DFT results

Crystal  Case  Theory  Remark  Result
the reaction CH3CH(CH3)CH3* → CH3C(CH3)CH3* + H* on Al-terminated RuAl(100)  -  harmonic transition-state theory on RPBE//rev-vdW-DF2  the reactant is unbound in this method, so this means little  decadic logarithm of the forward rate coefficient in s⁻¹ at 200 °C -7.7; decadic logarithm of the forward rate coefficient in s⁻¹ at 300 °C -4.3; decadic logarithm of the forward rate coefficient in s⁻¹ at 400 °C -1.9
RhO* → Rh* + O* on Rh(211)  -  harmonic transition-state theory on RPBE//rev-vdW-DF2  -  decadic logarithm of the forward rate coefficient in s⁻¹ at 200 °C 6.3; decadic logarithm of the forward rate coefficient in s⁻¹ at 300 °C 7.5; decadic logarithm of the forward rate coefficient in s⁻¹ at 400 °C 8.3; log10 kb (s⁻¹ per site, unit coverages) at 300 °C 7.9
MoO(acac)* → Mo(acac)* + O* on the Mo(110) surface  acac: acetylacetonate  harmonic transition-state theory on rev-vdW-DF2  this method missed its lab check on barriers; the barrier may be far too high, as the path may not begin at the reactant's lowest pose  decadic logarithm of the forward rate coefficient in s⁻¹ at 200 °C 1.6; decadic logarithm of the forward rate coefficient in s⁻¹ at 300 °C 3.6; decadic logarithm of the forward rate coefficient in s⁻¹ at 400 °C 4.9; log10 kb (s⁻¹ per site, unit coverages) at 300 °C 5.6
elementary step CH2CH* + * → CH2C* + H* on Ru(10-11)  -  harmonic transition-state theory on r²SCAN+rVV10//rev-vdW-DF2  the same calculation in rev-vdW-DF2 missed its lab check on barriers  decadic logarithm of the forward rate coefficient in s⁻¹ at 200 °C 12.2; decadic logarithm of the forward rate coefficient in s⁻¹ at 300 °C 12.4; decadic logarithm of the forward rate coefficient in s⁻¹ at 400 °C 12.5; log10 kb (s⁻¹ per site, unit coverages) at 300 °C 5.3
the reaction Mo(CH3C(CH2)(CH3)N)* → Mo* + CH3C(CH2)(CH3)N* on Si-terminated hexagonal MoSi2(10-11)  -  harmonic transition-state theory on r²SCAN+rVV10//rev-vdW-DF2  the same calculation in rev-vdW-DF2 missed its lab check on barriers; the saddle has no imaginary mode on a rigid slab; the surface itself rearranges; the barrier may be too low, as DFT didn't follow the whole path; a much lower path may exist  decadic logarithm of the forward rate coefficient in s⁻¹ at 200 °C -6.1; decadic logarithm of the forward rate coefficient in s⁻¹ at 300 °C -2.9; decadic logarithm of the forward rate coefficient in s⁻¹ at 400 °C -0.7; log10 kb (s⁻¹ per site, unit coverages) at 300 °C 6.5
reaction Ni(iPr-dad)* → Ni(CH3CH(CH3)NCHCHNC(CH3)CH3)* + H* on Ni/Si-terminated NiSi(111)  iPr-dad: 1,4-diisopropyl-1,4-diazabutadiene  harmonic transition-state theory on r²SCAN+rVV10//rev-vdW-DF2  the same calculation in rev-vdW-DF2 missed its lab check on barriers; the barrier may be far too high, as the path may not begin at the reactant's lowest pose  decadic logarithm of the forward rate coefficient in s⁻¹ at 200 °C 3.7; decadic logarithm of the forward rate coefficient in s⁻¹ at 300 °C 5.3; decadic logarithm of the forward rate coefficient in s⁻¹ at 400 °C 6.4; log10 kb (s⁻¹ per site, unit coverages) at 300 °C 2.8
formation of Al(N(CH3)2)2Cl* and NiCl* from Al(N(CH3)2)2* and NiCl2* on the Al/Ni termination of NiAl(110)  -  harmonic transition-state theory on rev-vdW-DF2  this method missed its lab check on barriers; a lower minimum lies just before the saddle  log₁₀(k1/s⁻¹), forward step, per site with θ = 1 for each adsorbed reactant, T = 200 °C 13.0; log₁₀(k1/s⁻¹), forward step, per site with θ = 1 for each adsorbed reactant, T = 300 °C 13.1; log₁₀(k1/s⁻¹), forward step, per site with θ = 1 for each adsorbed reactant, T = 400 °C 13.1
dissociation of adsorbed AlClI2 into AlClI* and I* on Al-terminated Al3Ti(110)  -  harmonic transition-state theory on rev-vdW-DF2  this method missed its lab check on barriers  decadic logarithm of the forward rate coefficient in s⁻¹ at 200 °C 11.9; decadic logarithm of the forward rate coefficient in s⁻¹ at 300 °C 12.0; decadic logarithm of the forward rate coefficient in s⁻¹ at 400 °C 12.1; log10 kb (s⁻¹ per site, unit coverages) at 300 °C 11.9; log10 of the reactive sticking coefficient at 300 °C 0.0
cleavage of adsorbed TaNBr3 into adsorbed TaBr3 and one N adatom on the N-terminated (10-11) face of epsilon-TaN  -  harmonic transition-state theory on optB88-vdW//rev-vdW-DF2  the same calculation in rev-vdW-DF2 missed its lab check on barriers; the saddle has no imaginary mode on a rigid slab; the barrier may be too low, as DFT didn't follow the whole path  decadic logarithm of the forward rate coefficient in s⁻¹ at 200 °C -5.3; decadic logarithm of the forward rate coefficient in s⁻¹ at 300 °C -2.1; decadic logarithm of the forward rate coefficient in s⁻¹ at 400 °C 0.1; log10 kb (s⁻¹ per site, unit coverages) at 300 °C 5.7
elementary step CH3CH(CH3)NC(CH3)O* + * → CH3C(CH3)NC(CH3)O* + H* on Cu(111)  -  harmonic transition-state theory on rev-vdW-DF2  this method missed its lab check on barriers  decadic logarithm of the forward rate coefficient in s⁻¹ at 200 °C 1.2; decadic logarithm of the forward rate coefficient in s⁻¹ at 300 °C 3.3; decadic logarithm of the forward rate coefficient in s⁻¹ at 400 °C 4.8; log10 kb (s⁻¹ per site, unit coverages) at 300 °C 10.1
the reaction Al(iPr-amd)(CH3)* → Al(CH3)* + iPr-amd* on Al/Co-terminated CoAl(110)  iPr-amd: N,N'-diisopropylacetamidinate  harmonic transition-state theory on optB88-vdW//rev-vdW-DF2  the same calculation in rev-vdW-DF2 missed its lab check on barriers  decadic logarithm of the forward rate coefficient in s⁻¹ at 200 °C 4.7; decadic logarithm of the forward rate coefficient in s⁻¹ at 300 °C 5.8; decadic logarithm of the forward rate coefficient in s⁻¹ at 400 °C 6.5; log10 kb (s⁻¹ per site, unit coverages) at 300 °C 6.8
the reaction Ir(hfac)* → Ir* + hfac* on Ir(211)  hfac: hexafluoroacetylacetonate  harmonic transition-state theory on r²SCAN+rVV10//rev-vdW-DF2  the same calculation in rev-vdW-DF2 missed its lab check on barriers; the barrier may be too low, as DFT didn't follow the whole path  decadic logarithm of the forward rate coefficient in s⁻¹ at 200 °C 4.3; decadic logarithm of the forward rate coefficient in s⁻¹ at 300 °C 5.9; decadic logarithm of the forward rate coefficient in s⁻¹ at 400 °C 6.9; log10 kb (s⁻¹ per site, unit coverages) at 300 °C 6.3
dissociation of adsorbed SiClI2 into SiClI* and I* on Si-terminated Mo3Si(110)  -  harmonic transition-state theory on rev-vdW-DF2  this method missed its lab check on barriers  decadic logarithm of the forward rate coefficient in s⁻¹ at 200 °C 10.7; decadic logarithm of the forward rate coefficient in s⁻¹ at 300 °C 11.0; decadic logarithm of the forward rate coefficient in s⁻¹ at 400 °C 11.3; log10 kb (s⁻¹ per site, unit coverages) at 300 °C 11.5
the reaction AlBr* + H* → Al* + HBr* on Al-terminated γ-TiAl(110)  -  harmonic transition-state theory on optB88-vdW//rev-vdW-DF2  the same calculation in rev-vdW-DF2 missed its lab check on barriers; only an estimate, as no saddle converged  log₁₀(k1/s⁻¹), forward step, per site with θ = 1 for each adsorbed reactant, T = 200 °C -13.1; log₁₀(k1/s⁻¹), forward step, per site with θ = 1 for each adsorbed reactant, T = 300 °C -8.4; log₁₀(k1/s⁻¹), forward step, per site with θ = 1 for each adsorbed reactant, T = 400 °C -5.1; log10 kb (s⁻¹ per site, unit coverages) at 300 °C 12.3
CHNH2* dissociation to CHNH* and H* on C54-phase TiSi2(131) with mixed Si/Ti termination (indexed with a < b < c)  -  harmonic transition-state theory on r²SCAN+rVV10//rev-vdW-DF2  the same calculation in rev-vdW-DF2 missed its lab check on barriers  decadic logarithm of the forward rate coefficient in s⁻¹ at 200 °C 3.0; decadic logarithm of the forward rate coefficient in s⁻¹ at 300 °C 4.8; decadic logarithm of the forward rate coefficient in s⁻¹ at 400 °C 6.0; log10 kb (s⁻¹ per site, unit coverages) at 300 °C 3.6
decomposition of adsorbed MoO2(HCl)N to adsorbed MoO2N and HCl over the Mo/N-terminated (001) surface of β-Mo2N  -  harmonic transition-state theory on RPBE//rev-vdW-DF2  only an estimate, as no saddle converged; further bonds break past the saddle  decadic logarithm of the forward rate coefficient in s⁻¹ at 200 °C 12.2; decadic logarithm of the forward rate coefficient in s⁻¹ at 300 °C 12.4; decadic logarithm of the forward rate coefficient in s⁻¹ at 400 °C 12.5; log10 kb (s⁻¹ per site, unit coverages) at 300 °C 13.1
decomposition of chemisorbed or physisorbed AlFI to surface-bound AlF and I on Al/Rh-terminated RhAl(110)  -  harmonic transition-state theory on r²SCAN+rVV10//rev-vdW-DF2  the same calculation in rev-vdW-DF2 missed its lab check on barriers; a pose with a barely broken bond is lower; DFT didn't follow the whole path  decadic logarithm of the forward rate coefficient in s⁻¹ at 200 °C 12.3; decadic logarithm of the forward rate coefficient in s⁻¹ at 300 °C 12.3; decadic logarithm of the forward rate coefficient in s⁻¹ at 400 °C 12.3
the reaction WO2Br2* → WO2Br* + Br* on W(110)  -  harmonic transition-state theory on r²SCAN+rVV10//rev-vdW-DF2  the same calculation in rev-vdW-DF2 missed its lab check on barriers; a bond is so stretched that an adsorbate may be little more than its pieces  decadic logarithm of the forward rate coefficient in s⁻¹ at 200 °C 8.7; decadic logarithm of the forward rate coefficient in s⁻¹ at 300 °C 9.4; decadic logarithm of the forward rate coefficient in s⁻¹ at 400 °C 9.9